With PBEsol+D3, we obtain for BiAlF6 (R-3) (at 8 GPa) an average volume per atom of 11.5 Å³/atom.
With rev-vdW-DF2, we obtain for TlTeS (P1, No. 1) a calculated min. direct gap of 0.633 eV.
Calculations on Ga₄PAs₂Sb (Amm2, No. 38) with DFT (PBEsol) yield a polycrystalline shear modulus in the Voigt-Reuss-Hill approximation of 40.34 GPa, a modulus of elasticity (Hill average) of 100.5 GPa, a Poisson's ratio (Voigt–Reuss–Hill average) of 0.246, a Vickers hardness HV from an empirical formula of 6.091 GPa, a polycrystalline longitudinal sound velocity of 4.822 km/s and a transverse sound velocity vt of the polycrystalline aggregate of 2.799 km/s.
With DFT (PBEsol), we obtain for MnFe₂Co₃Si₆ (C2/m, No. 12) an average volume per atom of 10.3 Å³/atom.
Calculations on Sc₂ZrAg₃ (P4/mmm, No. 123) with MACE-MPA-0 (machine-learned potential) yield a bulk modulus B of 77 GPa.
Calculations on ZrSSe (P3m1) (+1% biaxial strain in the (0001) plane) with rev-vdW-DF2 yield an average volume per atom of 24.3 Å³/atom.
With HSE06 hybrid DFT, we obtain for Hf₂Mo (P3̄m1, No. 164) (remark: without LO-TO splitting) a highest optical phonon frequency at Γ of 188 1/cm.
Calculations on Ba₂AlIn₃Se₄Te₄ (Pm, No. 6) with HSE06 hybrid DFT yield a calculated band-gap energy of 2.35 eV.
With r2SCAN meta-GGA, we obtain for FeZn₂Cu (P4/mmm, No. 123) (remark: without LO-TO splitting) a highest optical phonon frequency at Γ of 244 1/cm.
With HSE06 hybrid DFT, we obtain for MgPt₂Al (I4/mmm, No. 139) a ΔEf of -1.09 eV atom⁻¹.
Calculations on SnPbSi2O8 (P2/m) with DFT (PBEsol) yield an electron effective mass m* of 0.23 m_0.
Calculations on TiNb (I4/mmm) with HISS yield an average volume per atom of 17.5 Å³/atom.